compound & symmetry & theory & ρ$_{calc}$ [g/cc] & mean nearest-neighbour (NN) spacing [Å] & lattice parameter a [Å] & unit-cell edge length b [Å] & c [Å] & mean bond length between the Sn site and its 5 nearest neighbours [Å] \\
\hline
Ba$_{3}$ZrSn$_{2}$O$_{9}$ & No. 65 & r²SCAN & 6.806 & 2.239 & 5.872 & 17.62 & 4.173 & 2.071 \\